At the r²SCAN level, a substitutional I impurity at the S site in PbNbS₂ (#194) (1 in 16) shows a lattice constant a of 3.386 Å, a lattice constant c of 18.16 Å, a mean distance from the doped site to its 3 nearest neighbours of 2.791 Å and a change in volume per atom of 2.267 %.

According to PBEsol, a substitutional Si impurity at the P site in ZnGeP₂ (#115) (1 in 16) has a lattice constant a of 3.807 Å, a lattice constant c of 5.467 Å, a mean distance from the doped site to its 4 nearest neighbours of 2.365 Å and a change in volume per atom of 0.379 %.